DFT results

| crystal | system | method | remark | sum of the lowest formation energy and the long-range migration barrier, charge +2 [eV] |
|---|---|---|---|---|
| amorphous InGaZnO$_{4}$ with an O vacancy, quenched at a rate of 3 K/ps | 168-atom sample no. 8, Fermi level at the conduction band minimum, against ½O2 | HSE06 (relaxed in HSE06) | a learned potential made the glass; not checked against measurements; corrected for the glass's own relaxation | 3.93 |